With GGA-PBE, we obtain for cubic ZrO2 (at p = 9 GPa) an electron band mass of 0.77 m_e. Calculations on LuTaO4 (P-4m2) with GGA-PBEsol (remark: doubtful) yield an electron band mass of 0.63 m_e. Calculations on CdZn2S3 (No. 156) (under biaxial strain of +1.6% in the (0001) plane, other dimensions fixed) with GGA-PBEsol yield an electron band mass of 0.14 m_e. Calculations on GaScO3 (Cm) (+1.8% shear strain between [001] and [010]) with rev-vdW-DF2 yield an electron band mass of 0.41 m_e. With GGA-PBEsol, we obtain for ordered In0.5Al0.25Ga0.25N (No. 8) (-1% (100) biaxial strain) an electron band mass of 0.12 m_e. With GGA-PBEsol, we obtain for ordered Si0.5Sn0.25Ge0.25O2 (No. 35) an electron band mass of 0.31 m_e. Calculations on Pb3HfSn2O9 (Cmmm) with GGA-PBE yield an electron band mass of 0.38 m_e. With vdW-DF2, we obtain for CdHgBe3Se5 (No. 44) (+2.4% [100] uniaxial strain) an electron band mass of 0.15 m_e. With GGA-PBEsol, we obtain for Li2NbPO6 (R3) an electron band mass of 1.73 m_e. With GGA-PBEsol, we obtain for ordered Ge1.5Si1.5N4 (No. 6) (+2.25% (001) biaxial strain) an electron band mass of 0.36 m_e. Calculations on ScGaAl2O6 (No. 146) (+2.4% (10-10) biaxial strain) with LDA yield an electron band mass of 0.44 m_e. With r²SCAN, we obtain for Sc2Hf2O5Se2 (No. 139) (at p = 4 GPa) an electron band mass of 0.59 m_e. With LDA, we obtain for In2GaYN4 (Pm) an electron band mass of 0.12 m_e. Calculations on Pb2ZrSnO6 (No. 8) with mBJ yield an electron band mass of 0.39 m_e. Calculations on ordered Na0.25Rb0.75H (No. 47) (-0.5% [010] uniaxial strain) with GGA-PBE yield an electron band mass of 0.49 m_e. With GGA-PBE, we obtain for CuPt-ordered In0.5Ga0.5P (No. 160) an electron band mass of 0.06 m_e. Experiment gives In0.5Ga0.5P (partially ordered, R3m) an electron mass of 0.08 m_e (film, from linear shift of interface free-electron to acceptor line in GaAs/In0.5Ga0.5P heterostructure, magneto-photoluminescence).